Calculated properties

compound, space group, system, theory, result
zinc blende SiGe (110), -, H-terminated 3.9 Å slab, GGA-PBEsol, E_surf with the bulk solid and H2 molecules as reference states 0.247 J/m²
TiTaSi4, No. 22, -, PET-MAD-S 1.6 (machine-learned potential), E_f -0.51 eV/atom